Na2FeRhO6 (R3) | PBEsol | theoretical density 4.31 g/cm^3
GeNCl (Pmn2_1) | rev-vdW-DF2 | theoretical density 3.54 g/cm^3
trisodium heptaphosphide (R3c) | r²SCAN+rVV10 | theoretical density 2.05 g/cm^3 | decomposition energy (negative if stable) 24 meV per atom | cohesive energy 3.18 eV per atom
KB2PO6 (Cc) | r²SCAN | theoretical density 2.93 g/cm^3 | decomposition energy (negative if stable) 32 meV per atom | cohesive energy 5.85 eV per atom
MnSbO4 (I4_1md) | PBE | theoretical density 5.81 g/cm^3 | decomposition energy (negative if stable) 31 meV per atom | cohesive energy 4.64 eV per atom | DOS at EF 0.10 per eV per atom
Ba2As (Pnma) | r²SCAN+rVV10 | theoretical density 5.33 g/cm^3 | decomposition energy (negative if stable) 65 meV per atom | DOS at EF 0.12 per eV per atom
Ti4PdCd (P4/mmm) | r²SCAN | theoretical density 6.65 g/cm^3 | decomposition energy (negative if stable) 20 meV per atom | cohesive energy 4.23 eV per atom | DOS at EF 0.70 per eV per atom
Cs2TaSbO6 (Imma) | r²SCAN | theoretical density 6.93 g/cm^3 | decomposition energy (negative if stable) 94 meV per atom | cohesive energy 5.08 eV per atom
BiPtOsO6 (P312) | r²SCAN | theoretical density 9.72 g/cm^3 | cohesive energy 4.67 eV per atom
K2NaPrAs2 (P-4m2) | r²SCAN | theoretical density 3.35 g/cm^3 | decomposition energy (negative if stable) 33 meV per atom
ErYN2 (R-3m) | r²SCAN+rVV10 | theoretical density 8.28 g/cm^3 | decomposition energy (negative if stable) 2 meV per atom
TlTiF5 (I2_12_12_1) | r²SCAN+U | theoretical density 5.06 g/cm^3
Li2CaC3 (I4/mmm) | r²SCAN+rVV10 | theoretical density 2.20 g/cm^3 | cohesive energy 4.97 eV per atom
HgHI (P4/nmm) | r²SCAN+D4 | theoretical density 5.74 g/cm^3 | decomposition energy (negative if stable) 145 meV per atom
AgCuF8 (C2/m) | PBE | theoretical density 3.56 g/cm^3 | cohesive energy 2.44 eV per atom
MgP2N4 (Pc) | r²SCAN | theoretical density 3.11 g/cm^3 | decomposition energy (negative if stable) 8 meV per atom | cohesive energy 4.79 eV per atom
Tm(OH)2Cl (P2_1/m) | PBE | theoretical density 5.53 g/cm^3 | decomposition energy (negative if stable) -4 meV per atom
diboron trioxide (P2_12_12_1) | r²SCAN+rVV10 | theoretical density 2.32 g/cm^3 | decomposition energy (negative if stable) 86 meV per atom | cohesive energy 6.73 eV per atom [expt.: B2O3 (amorphous, vitreous): density = 1.8766 g/cm³ (273 K); B2O3 (phase not stated): cohesive energy = 6.467 eV per atom (heats of formation)]
Rb3HgCl5 (Fm-3m) | r²SCAN+rVV10 | theoretical density 2.95 g/cm^3 | decomposition energy (negative if stable) 111 meV per atom | cohesive energy 2.82 eV per atom
Ra2BaTeO6 (Fm-3m) | r²SCAN | theoretical density 7.64 g/cm^3 | decomposition energy (negative if stable) -16 meV per atom | cohesive energy 4.85 eV per atom
Ga8O11 (C2/m) | r²SCAN | theoretical density 5.88 g/cm^3 | cohesive energy 4.82 eV per atom | DOS at EF 0.02 per eV per atom
Na2GeSe3 (C2/m) | r²SCAN | theoretical density 3.45 g/cm^3 | decomposition energy (negative if stable) 34 meV per atom | cohesive energy 3.14 eV per atom [expt.: Na2GeSe3 (monoclinic, second modification): density = 3.76 g/cm³ (directly measured)]
LuPtAu (F-43m) | PBE | theoretical density 13.44 g/cm^3 | decomposition energy (negative if stable) 399 meV per atom | cohesive energy 4.83 eV per atom | DOS at EF 0.30 per eV per atom
Li3Zn2SbO6 (C2/m) | r²SCAN | theoretical density 5.32 g/cm^3 | decomposition energy (negative if stable) 13 meV per atom | cohesive energy 4.15 eV per atom